Calculated properties

We ran optB88-vdW//rev-vdW-DF2 on the elementary step CH₂N* + * → CH₂* + N* on Ru(101̄1) (remark: the same calculation in rev-vdW-DF2 missed its lab check) and found that its forward activation barrier from the adsorbed reactant is 1.25 eV.
When CHC* dissociation into CH* and C* on Mo(321) is calculated with r2SCAN+rVV10//rev-vdW-DF2 (remark: the same calculation in rev-vdW-DF2 missed its lab check), the forward activation barrier from the adsorbed reactant is 1.44 eV.
When the elementary step CH₃CHCH₂* + * → CH₃CHCH* + H* on Rh(111) is calculated with optB88-vdW//rev-vdW-DF2 (remark: the same calculation in rev-vdW-DF2 missed its lab check), the forward activation barrier from the adsorbed reactant is 0.57 eV and the Ea,app (from the gas-phase reactant) is -0.69 eV.
When CH₃CHCHN(CH₂)CH₂* → CH₂CHCHN(CH₂)CH₂* + H* on the Si-terminated NiSi₂(111) surface is calculated with RPBE//rev-vdW-DF2, the forward activation barrier from the adsorbed reactant is 1.16 eV.